Simulation summary

Calculations on the homogeneous gas reaction in which TaH₂F₃ and SiH₄ swap ligands to yield TaH₃F₂ and SiH₃F with PBE0-D3(BJ)//ωB97X-D3(BJ) (remark: not checked against measurements) yield a reaction enthalpy at 298 K of 46.2 kJ/mol.

Calculations on the reaction Ir(acac)(CO)* → Ir(CO)* + acac* on Si-terminated IrSi(011) (axes b < a < c) (acac: acetylacetonate) with optB88-vdW//rev-vdW-DF2 (remark: the same calculation in rev-vdW-DF2 missed its lab check; DFT didn't follow the whole path) yield an activation barrier from the adsorbed reactant of 0.19 eV.

With PBEsol, we obtain for the band of the antisymmetric deformation of CH3 bonded to Al (4 modes per cell) at the reacting site after the step O-SiMe3* + AlMe3 → O-AlMe2* + SiMe4 (earlier: SiMe3(NMe2) binds at O-H and loses NMe2 as HNMe2) on hydroxylated α-Al₂O₃(0001) surface with 15.3 bridging OH groups per nm² (1.4 nm² cell) (remark: not checked against measurements; the product may have lower forms) an infrared intensity (per cell, field normal to the surface) of 5.8 km/mol.

Calculations on GaN, layered hexagonal, buckling suppressed by constraint, cation-site dopants Ca (25%) and Sn (25%) (stress-free, one quasi-random Ga24Ca12Sn12N48 cell) with r2SCAN (remark: not checked against measurements) yield a lattice constant a of 3.593 Å and a lattice constant c of 4.736 Å.

Calculations on the decomposition of surface-bound NH₂N to surface-bound NHN and hydrogen adatom on Rh(100) with RPBE//rev-vdW-DF2 (remark: not checked against measurements) yield a reaction energy (each species adsorbed separately) of -0.50 eV.

Calculations on the reaction Ga-O-H* + SiMe3(NMe2) → Ga-O-SiMe3* + HNMe2 (next cycle's ligand exchange; following O-H* + GaMe3 → O-GaMe2* + CH4 and then O-GaMe2* + H2O → O-GaMe(OH)* + CH4 and then O-GaMe(OH)* + H2O → O-Ga(OH)2* + CH4; the grafted Ga is bonded to one O and one OH of the surface) on α-cristobalite SiO₂(101) slab with 4.9 single Si–OH groups per square nanometer of surface (1.63 nm² cell) with r2SCAN+rVV10 (remark: not checked against measurements; the starting surface has a lower form) yield a reaction energy (from the separated reactants to the separated products) of -0.74 eV, a reaction energy (from the separated reactants to the separated products, at the best site found) of -0.92 eV, a reaction energy (from the separated reactants to the adsorbed products, before desorption) of -1.14 eV and a desorption energy of the gaseous product of 0.40 eV.

Calculations on an ordered monolayer of the phosphonic acid C6H6F9O3P (R-PO(OH)2 → RPO3H* + H*, R = 1H,1H,2H,2H-perfluorohexyl, H* on a surface anion) on bare rutile TiO₂(110) (3.49 molecules per nm², 2 per cell) with BEEF-vdW on rev-vdW-DF2 geometries (remark: this kind of calculation missed its lab check; sensitive to the slab's thickness; such changes were mostly too negative; protons moved, so the layer isn't quite the equation's product) yield a change in work function on coating (the step in the vacuum level, with no band bending) of 0.18 eV.

With rev-vdW-DF2, we obtain for the reaction MoCp2* → Mo(cyclo[CCHCHCHCH])(Cp)* + H* on Si-terminated hexagonal MoSi2(10-11) (remark: this method missed its lab check; the surface itself rearranges; a lower path, on which other bonds change too, may exist; a much lower path may exist) an activation barrier from the adsorbed reactant of 1.59 eV.

Calculations on an O atom (in HO2; bonded to H and O, and to La of the surface; donating an H bond to O) of the adsorbed product of the step OH* + H2O2 → OOH* + H2O on hydroxylated h-La₂O₃(0001) with 10.0 OH nm⁻² (coverage 0.83 per nm²) with r2SCAN on r2SCAN+rVV10 geometries (remark: one of several forms of this termination; the surface is metastable, as it has a lower form; the product may have lower forms) yield a Bader charge of O (ground state) of -0.75 e.

With rev-vdW-DF2, we obtain for O out-diffusion at Si-terminated NbSi₂(101̄2) (the most weakly bound atom of an adsorbed layer of 9.8 O atoms/nm² (10 per cell), with the others left on the surface, from its most stable site 2.15 to 4.3 Å deep to that up to 2.15 Å deep) (remark: not checked against measurements; the layer reconstructs the surface, and other reconstructions may be lower; not the effective barrier, as the route passes a lower minimum that would trap the atom) an energy of the saddle point relative to the starting site (without zero-point energy) of 0.80 eV.

With LAK with a full core hole on r2SCAN geometries, we obtain for an O atom (neighbours Ga at 1.82 Å (which has 4 O), Zn at 1.94 Å (4 O), In at 2.13 Å (5 O)) in amorphous oxide with a metal composition of In:Ga:Zn = 2:3:1 (defect-free, quenched sample 5, 1 eV broadening, energy scale calibrated to ZnO's measured peak) (remark: not checked against measurements; a learned potential made the glass) a peak cross-section of the O K-edge absorption (1st of 3 peaks) of 0.96 Mb, a peak cross-section of the O K-edge absorption (2nd of 3 peaks) of 0.89 Mb and a peak cross-section of the O K-edge absorption (3rd of 3 peaks) of 0.55 Mb.

Calculations on a Ga atom (bonded to 4 O at 1.80 to 1.88 Å) in amorphous oxide with a metal composition of In:Ga:Zn = 2:1:2 (defect-free, quenched sample 6) with r2SCAN with semicore states (remark: such values missed their lab check; a learned potential made the glass) yield a quadrupole coupling C_Q of ⁷¹Ga of -17.5 MHz.

Calculations on rutile-phase GeO₂ (space group P42/mnm) with 2.08% of the O atoms replaced by F (1.5×10²¹ cm⁻³) (periodic array of neutral dopants, at the undoped r2SCAN lattice, no spin-orbit coupling) with TASK on r2SCAN geometries (remark: not checked against measurements) yield a Fermi level above the conduction band edge (undoped host with as many electrons in rigid bands) of 1.215 eV and a density of states at the Fermi level (undoped host with as many electrons in rigid bands) of 2.4e+21 per eV per cm³.

Calculations on the reaction SiHCl2* → SiHCl* + Cl* (decomposition of an adsorbed fragment; the group's Cl moves to a surface Ge atom that is three or more bonds from its site, and its Si atom bonds to a surface Ge atom that is two bonds from its site) at the two atoms of one dimer (Ge-SiHCl2 and Ge-H) on otherwise clean Ge(001)-2×1 (2.56 nm² cell) with r2SCAN+rVV10 (remark: a state with two lone dangling bonds may have a lower, spin-polarized form; the reference surface relaxed to a lower form) yield a zero-point correction to the reaction energy of -0.01 eV.

With r2SCAN on HSE06 geometries, we obtain for a S_O center in wurtzite ZnO [P6₃mc] (charge +1, spin 1/2, about C1 symmetry, nucleus: Zn with 3 O at 1.93 to 1.94 Å and 1 S at 2.28 Å, 2.28 Å from the atom with the most spin, the lower in isotropic coupling's size of 2 such) (remark: this charge is never the stable one; not fully relaxed; probably depends on the cell's size; sensitive to the k-mesh) a quadrupole coupling eQVzz/h of ⁶⁷Zn of 18.4 MHz and a net spin on the atom (in its Voronoi cell) of 0.015 electrons.

Calculations on interstitial H near the interface of Al2O3 on As-terminated GaAs(001) (1.0 Å into the GaAs from interface 2, the lower As-terminated (001) face of GaAs against Al2O3, bonded to 1 As at charge +1, bonded to 1 As at charge -1, Fermi level at the VBM of GaAs, against H2 molecules) with HSE06 (remark: one site in one model; not checked against measurements) yield a formation energy (charge +1) of -0.63 eV, a formation energy (charge 0) of 0.46 eV and a formation energy (charge -1) of 1.07 eV.

With HISS, we obtain for S on As's site with added H near the interface of Al2O3 on As-terminated In0.5Ga0.5As(001) (4.0 Å into the In0.5Ga0.5As from interface 1, the upper As-terminated (001) face of In0.5Ga0.5As against Al2O3) (remark: one site in one model; shallow levels aren't counted; its depth differs with its charge) a stable charge with the Fermi level at the VBM of In0.5Ga0.5As of 2 e and a stable charge with the Fermi level at the CBM of In0.5Ga0.5As of 0.00 e.

Calculations on a surface Ru atom (bonded to O and 9 Ru, and to Ni of the adsorbate; 1.1 Å below the adsorbate-free surface's top heavy atom; one of 3 alike) beside intact adsorbed NiCp2 on 0.25 ML O(hcp)/Ru(0001)-(2×2) (coverage 0.99 per nm²) with r2SCAN+rVV10 (remark: partly dissociated, with a bond stretched by over 18%) yield a bond length Ru-O of 2.01 Å, a shortest bond length Ru-Ru of 2.52 Å, a longest bond length Ru-Ru of 2.87 Å and a bond length Ru-Ni (to the adsorbate) of 2.54 Å.

With TASK on r2SCAN geometries, we obtain for InSb (F-43m) with N on 6.25% of the Sb sites (9.0×10²⁰ cm⁻³) (periodic array of neutral dopants, at the undoped r2SCAN+rVV10 lattice, no spin-orbit coupling) (remark: not checked against measurements; the doped cell's gap is inverted; the doped cell is a semimetal) a calculated gap between the doped cell's filled and empty bands (at the sampled k-points) of 0.000 eV.

With PBEsol on HSE06 geometries, we obtain for the La_Zr–La_Zr complex in m-ZrO₂ (charge -1, spin 1/2, about C1 symmetry, nucleus: O with 2 Zr at 2.09 to 2.15 Å and 2 La at 2.39 to 2.40 Å, 2.52 Å from the atom with the most spin) (remark: this charge is never the stable one) an isotropic ¹⁷O hyperfine coupling a of -5.05 MHz, an axial ¹⁷O hyperfine coupling b (A∥ = a + 2b) of -11.6 MHz and a net spin on the atom (in its Voronoi cell) of 0.072 electrons.

With PBEsol on r2SCAN geometries, we obtain for zinc in place of an molybdenum atom in amorphous Mo₂C (mean over sites) (remark: not checked against measurements; a learned potential made the glass) a substitution energy (against bulk Zn and bulk Mo) of 0.76 eV.

With PBEsol ΔSCF on r2SCAN geometries, we obtain for the Mg_Ga–Liᵢ complex in cubic GaAs (charge 0, atom: Mg with 4 As at 2.52 to 2.60 Å and 1 Li at 2.89 Å, part of the defect) (remark: such values missed their lab check, which had only other elements; one k-point can split like atoms by about 0.3 eV; the frozen core may make Mg's shifts 10 to 20% too large) a core-level Mg 2p binding-energy shift (relative to Mg on Ga's site at charge -1) of 0.34 eV.

Calculations on a shorted capacitor of polar (Pca21) Hf0.5Zr0.5O2 (001) on Ti-ended TiN(111) and under Ta-ended TaN(111) (8 cation planes thick, ordered alloy, rock-salt TiN and rock-salt TaN strained to fit the film, abrupt single-domain model, polarization counted from cubic fluorite, polarized toward the top interface, planes counted from the interface that the polarization points away from) with r2SCAN+rVV10 (remark: not checked against measurements) yield a density of states at the Fermi level in cation plane 7 of 0.0080 per eV per cation and a density of states at the Fermi level in cation plane 8 of 0.19 per eV per cation.

Calculations on the reaction HF(g) → F(surface) + 1/2 H2(g) on ZrN (100) surface, bare before adsorption, with 9.5 × 10¹⁴ F atoms/cm² adsorbed (0.84 nm² cell) with r2SCAN+rVV10 (remark: not checked against measurements; a rebuilt layer, which a real surface needn't reach; its electronic state is in doubt) yield a mean reaction energy (from zero up to this coverage) of -2.14 eV.